| Crystal | Space group | System | Method | Remark | Substitution energy [eV] |
|---|---|---|---|---|---|
| Cd1 Pb3 S2 Te2 | Pm | silver substitutional on cadmium (Ag_Cd), substitution level 1/4 | r2SCAN | doubtful | 1.2 |
| Ba3Cr2O8 | R-3m | Fe substituting for Cr, 1 in 4 | vdW-DF2 | doubtful: it includes the strain energy of another functional's geometry | 3.2 |
| Hf3 Si2 | P4/mbm | lithium substitutional on silicon (Li_Si), substitution level 1/12 | vdW-DF-cx | doubtful: it includes the strain energy of another functional's geometry | 3.2 |
| Al1 Cr4 V1 | F-43m | tungsten substitutional on chromium (W_Cr), substitution level 1/16 | PBEsol | - | 0.8 |
| MgHgSn2P4 | I-4 | Se substituting for P, 1 in 16 | PBEsol | - | 0.0 |
| Bi3 In1 Te6 | Cm | zirconium substitutional on bismuth (Zr_Bi) (site 3 of 3), substitution level 1/9 | LDA | doubtful: it includes the strain energy of another functional's geometry | -1.1 |
| scheelite-type BaMoO4 | - | titanium substitutional on molybdenum (Ti_Mo), substitution level 1/4 | HSE06 | - | 2.3 |
| MnAlF5 | Cmcm | Fe substituting for Mn, 1 in 6 | HSE06 | doubtful: it includes the strain energy of another functional's geometry | 1.0 |